Calculated properties

According to r2SCAN+D4, ordered Se3Br1.5Cl0.5 (space group P1) has an E_f of -0.1 eV atom⁻¹.

According to DFT (r2SCAN), Gd2O8Yb5 (space group Cmmm) has an E_f of -3.3 eV atom⁻¹.

According to DFT-PBE, Cs2PbS2 (space group Ibam) (NM calculation) has an E_f of -0.9 eV atom⁻¹.

At the DFT-PBE level, CaLu2O6Sn (space group P-1) shows an E_f of -2.9 eV atom⁻¹.

According to r2SCAN+U, Co2O5Sr2 (space group I-42m) has an E_f of -2.0 eV atom⁻¹.

According to DFT (r2SCAN), Sr3SCl4 (space group P63mc) has an E_f of -2.7 eV atom⁻¹.

According to r2SCAN+U, CaMoF6 (space group P21/c) has an E_f of -3.3 eV atom⁻¹.

According to HSEsol, MgInCl3 (space group P63/mmc) has an E_f of -1.5 eV atom⁻¹.

At the DFT (r2SCAN) level, ZrCuSiAs-type AsLaMnO shows an E_f of -2.2 eV atom⁻¹.

At the r2SCAN+rVV10 level, CoTeY (space group F-43m) shows an E_f of -0.7 eV atom⁻¹.

At the DFT (r2SCAN) level, AuLa4LiO8 (space group Cmmm) shows an E_f of -3.0 eV atom⁻¹.

At the DFT (r2SCAN) level, CsMoP2S7 (space group C2) shows an E_f of -0.6 eV atom⁻¹.

According to DFT (r2SCAN), O5Sb2Tc (space group C2/m) has an E_f of -1.4 eV atom⁻¹.

At the hybrid DFT (HSE06) level, magnesium fluoride (space group I4/m) shows an E_f of -3.6 eV atom⁻¹. In experiments on MgF2 (P42/mnm), the formation enthalpy is -1124 kJ/mol (298 K, fluorine bomb calorimetry).

According to r2SCAN+rVV10, NaCuO2 (space group Cmcm) has an E_f of -1.2 eV atom⁻¹.

According to DFT (r2SCAN), Al7Be2Pt6 (space group C2/m) has an E_f of -0.9 eV atom⁻¹.

According to DFT (r2SCAN), BMgSc (space group P-3m1) has an E_f of -0.4 eV atom⁻¹.

According to r2SCAN+rVV10, Cl6CoY (space group R3) has an E_f of -1.8 eV atom⁻¹.

According to r2SCAN+rVV10, CrHf2Mn2N5 (space group P1) has an E_f of -1.3 eV atom⁻¹.

At the r2SCAN+rVV10 level, Co3F2NiO3 (space group P3m1) shows an E_f of -1.5 eV atom⁻¹.

At the DFT-PBE level, Li2BaPd (space group P4/nmm) shows an E_f of -0.2 eV atom⁻¹.

According to r2SCAN+U, Ni10O11 (space group C2/m) has an E_f of -1.0 eV atom⁻¹.

According to DFT (r2SCAN), LiZn2BO4 (space group Pc) has an E_f of -2.1 eV atom⁻¹.

According to DFT-PBE, LiIn2AlS5 (space group P21) has an E_f of -0.9 eV atom⁻¹.

According to r2SCAN+U, Na2NiPdF6 (space group Pc) has an E_f of -2.3 eV atom⁻¹.

According to DFT (r2SCAN), FeOsTe4 (space group P2/m) has an E_f of -0.1 eV atom⁻¹.

According to r2SCAN+U+rVV10, CoCs2O3 (space group Cmcm) has an E_f of -1.4 eV atom⁻¹.

At the DFT (r2SCAN) level, CoIr5OsRe (space group P4/nmm) shows an E_f of 0.0 eV atom⁻¹.

At the r2SCAN+U level, iron(II) oxide (space group Cccm) shows an E_f of -1.4 eV atom⁻¹. In the lab, FeO (Fm-3m) shows a formation enthalpy of -271.9 kJ/mol, or -1.409 eV/atom (298 K).

At the DFT (r2SCAN) level, CuFeSTe (space group I212121) shows an E_f of -0.3 eV atom⁻¹.

According to hybrid DFT (HSE06), LiLuO2 (space group P21/c) has an E_f of -3.0 eV atom⁻¹.

According to r2SCAN+U, double perovskite Ba2FeMoO6 (space group Fm-3m) has an E_f of -2.5 eV atom⁻¹.